Calculated properties

| formula | case | functional | ²⁷Al nuclear quadrupole coupling constant (NQCC) [MHz] | net spin within the atom's Voronoi cell [electrons] |
|---|---|---|---|---|
| AlN | B_Al–V_Al center, charge -1, spin 1, about C1 symmetry, nucleus: Al with 4 N at 1.87 to 1.93 Å, 4.72 Å from the atom with the most spin | PBEsol on HSE06 geometries | 6.17 | 0.000 |